With DFT-r2SCAN, we obtain for Ag1 B1 Hg2 S4 [Pmn2_1, No. 31] an electron-phonon coupling strength calculated with r2SCAN at a hole concentration of 0.05 per atom of 0.507, a logarithmic average phonon frequency ω_log at 0.05 holes per atom in r2SCAN of 9.7 meV, a superconducting critical temperature Tc at a hole doping of 0.05 per atom (anisotropic theory, r2SCAN) of 1.1 K and a r2SCAN-calculated critical temperature for superconductivity at a hole doping level of 0.05 per atom of 1.0 K.